With HSE06, we obtain for Li<sub>3</sub>UO<sub>4</sub> (#139) a calculated gap between filled and empty levels of 3.438 eV and a largest spin moment on one atom of 1.076 μB.
With DSH, we obtain for a neutral Mo interstitial (Mo<sub>i</sub>) in WMoS<sub>3</sub>Se (#8) (36-site supercell) a calculated gap between filled and empty levels of 0.520 eV.
With DD-RSH-CAM, we obtain for an Ir-on-In substitution (Ir<sub>In</sub>) in zinc-blende indium phosphide (on 1 of 16 sublattice sites) (remark: doubtful: the step to a band edge, which was taken from another method's bands, may not hold here) a calculated gap between filled and empty levels of 0.000 eV.
Calculations on a Te-on-Se substitution (Te<sub>Se</sub>) (3-fold site) in Bi<sub>10</sub>Se<sub>3</sub> (#166) (on 1 of 12 sublattice sites) with vdW-DF2 yield a calculated gap between filled and empty levels of 0.000 eV.
Calculations on a neutral Br-on-Nb antisite defect (Br<sub>Nb</sub>) in Fr<sub>2</sub>NbSeBr<sub>5</sub> (#107) (36-site supercell) with HSE06 yield a calculated gap between filled and empty levels of 1.172 eV.
With HSE06, we obtain for a Te-on-In substitution (Te<sub>In</sub>) in indium vanadate-V (on 1 of 4 sublattice sites) a calculated gap between filled and empty levels of 2.117 eV, a net spin moment of the cell of 1 μB and a largest spin moment on one atom of 0.953 μB.
With DD-RSH-CAM, we obtain for a Co-on-Pt substitution (Co<sub>Pt</sub>) in HfZr<sub>2</sub>Pt<sub>4</sub>Sb<sub>4</sub> (#42) (on 1 of 12 sublattice sites) (remark: doubtful) a calculated gap between filled and empty levels of 0.000 eV, a net spin moment of the cell of 1 μB and a largest spin moment on one atom of 2.001 μB.
Calculations on a neutral Se-on-Ti antisite defect (Se<sub>Ti</sub>) (site 1 of 3) in ZrTi<sub>3</sub>C<sub>2</sub>Se<sub>2</sub> (#156) (32-site supercell) with PBEsol yield a calculated gap between filled and empty levels of 0.000 eV.
Calculations on a Cl-on-Te substitution (Cl<sub>Te</sub>) (next to 3 In) in AgIn<sub>2</sub>Te<sub>3</sub>I (#8) (8.33% Cl-doped) with PBEsol yield a calculated gap between filled and empty levels of 0.000 eV.
With r2SCAN+D3(BJ)-ATM, we obtain for Ta3Nb5P8 (P1) a calculated gap between filled and empty levels of 0.000 eV.
Calculations on a neutral Cl-on-Li antisite defect (Cl<sub>Li</sub>) in RbLiCl<sub>2</sub> (#63) (48-site supercell) with HSE06 yield a calculated gap between filled and empty levels of 3.231 eV.
Calculations on Hg<sub>7</sub>Se<sub>2</sub>Te<sub>5</sub> (#8) with AM05 yield a calculated gap between filled and empty levels of 0.000 eV.
With BEEF-vdW, we obtain for a Bi-on-Te substitution (Bi<sub>Te</sub>) in Cd<sub>2</sub>HgSe<sub>2</sub>Te (#44) (on 1 of 5 sublattice sites) a calculated gap between filled and empty levels of 0.000 eV.
Calculations on Cd<sub>4</sub>HgSeTe<sub>4</sub> (#1) with PBEsol+D3(BJ) yield a calculated gap between filled and empty levels of 0.103 eV.
Calculations on Se(Br) in Cs2PtCl2Br2 (#25) (1 of 8 replaced) with r2SCAN yield a calculated gap between filled and empty levels of 0.503 eV.
Calculations on Ti substituting for Zr in ZrRh3B (Pm-3m) (12.5% Ti) with HSEsol yield a calculated gap between filled and empty levels of 0.000 eV.
Calculations on a neutral Sn-on-S antisite defect (Sn<sub>S</sub>) (site 4 of 4) in TiSnPt<sub>2</sub>S<sub>8</sub> (#10) (24-site supercell) with PBE0 yield a calculated gap between filled and empty levels of 0.000 eV.
Calculations on InGa<sub>5</sub>As<sub>3</sub>Sb<sub>3</sub> (#6) with SCAN+rVV10 yield a calculated gap between filled and empty levels of 0.000 eV.
With LDA, we obtain for a neutral Pb-on-Te antisite defect (Pb<sub>Te</sub>) in Pb<sub>2</sub>CdSTe<sub>2</sub> (#164) (24-site supercell) a calculated gap between filled and empty levels of 0.000 eV.
Calculations on a neutral Sb vacancy (V<sub>Sb</sub>) (next to 4 Al) in GaAlSb<sub>2</sub> (#160) (32-site supercell) with PBEsol yield a calculated gap between filled and empty levels of 0.000 eV.
With LDA, we obtain for Hf<sub>3</sub>ZrSe<sub>5</sub>Te<sub>3</sub> (#1) a calculated gap between filled and empty levels of 0.000 eV.
Calculations on an I-on-S substitution (I<sub>S</sub>) (site 2 of 5) in Hf<sub>4</sub>ZrS<sub>5</sub>Se<sub>5</sub> (#156) (on 1 of 15 sublattice sites) with LDA yield a calculated gap between filled and empty levels of 0.000 eV.
With PBEsol, we obtain for neutral H in an interstitial position (H<sub>i</sub>) in BaCuN (#2) (36-site supercell) a calculated gap between filled and empty levels of 0.000 eV.
With PBEsol, we obtain for a neutral Te vacancy (V<sub>Te</sub>) (site 1 of 7) in Mg<sub>2</sub>Hg<sub>5</sub>Te<sub>7</sub> (#8) (42-site supercell) a calculated gap between filled and empty levels of 0.000 eV.
With r2SCAN, we obtain for a Sn-on-vanadium substitution (Sn<sub>V</sub>) in magnesium orthovanadate (#64) (on 1 of 4 sublattice sites) (remark: doubtful: the k-points may have missed a band edge, or a crossing of bands) a calculated gap between filled and empty levels of 0.036 eV.
Calculations on a neutral Sn vacancy (site 1 of 3) in Sn3Si13 (Cm) (32-atom cell) with PBEsol (remark: doubtful: it relaxed to a cell whose proportions differ from the given one's by over 8%) yield a calculated gap between filled and empty levels of 0.000 eV.
Calculations on In<sub>2</sub>Ga<sub>2</sub>As<sub>3</sub>Sb (#25) with WC yield a calculated gap between filled and empty levels of 0.020 eV.
With rev-vdW-DF2+U, we obtain for a Zr-on-Sr substitution (Zr<sub>Sr</sub>) (9-fold site) in Sr<sub>4</sub>Ti<sub>3</sub>O<sub>10</sub> (#139) (25% Zr-doped) a calculated gap between filled and empty levels of 0.000 eV.
Calculations on a Bi-on-Te substitution (Bi<sub>Te</sub>) (site 1 of 2) in Zn<sub>8</sub>S<sub>3</sub>Se<sub>3</sub>Te<sub>2</sub> (#156) (on 1 of 6 sublattice sites) with optB88-vdW yield a calculated gap between filled and empty levels of 0.000 eV.
With HSE06, we obtain for a neutral Sr interstitial (Sr<sub>i</sub>) in SrSe<sub>2</sub> (#15) (24-site supercell) a calculated gap between filled and empty levels of 0.000 eV.
With DD-r2SCANH, we obtain for a vanadium-on-Si substitution in zinc silicate (#122) (on 1 of 4 sublattice sites) a calculated gap between filled and empty levels of 4.690 eV, a net spin moment of the cell of 1 μB and a largest spin moment on one atom of 0.831 μB.
With LDA, we obtain for a Te-on-Cu substitution (Te<sub>Cu</sub>) in Cu<sub>2</sub>CdSiSe<sub>4</sub> (#31) (on 1 of 8 sublattice sites) a calculated gap between filled and empty levels of 0.078 eV.